compound & space group & method & volume [Å³/atom] \\
\hline
CdSn3O4 & P4mm & rev-vdW-DF2 & 18 \\
GeSnO2 & P4/nmm & r2SCAN+rVV10 & 15 \\